{"compound": "orthorhombic TaRhAs", "space_group": "Pnma, #62", "method": "DFT (r2SCAN)", "net magnetic moment μ [μB per atom]": 0.00}